First-principles data

DFT-r2SCAN predicts that La2Ce2O7 (Fd-3m) has a calculated energy band gap of 2.52 eV.
DFT-r2SCAN gives K2O4Sr (Ibam, No. 72) an ε_inf of 2.63, a lowest zone-centre optical mode frequency of 48 cm-1 and a highest zone-centre phonon wavenumber with the longitudinal-optical (LO) correction of 834 cm-1.
PBE against the same mixture gives Cl3STa (P-1, No. 2) (compare: mixture) a ΔE_PBE vs. competing-phase mixture of 7 meV/atom.
r2SCAN+rVV10 gives Br6Cs2NaSn (P4/m, No. 83) (no spin) a density of 4.13 g/cc and an E_coh of 3.03 eV atom⁻¹.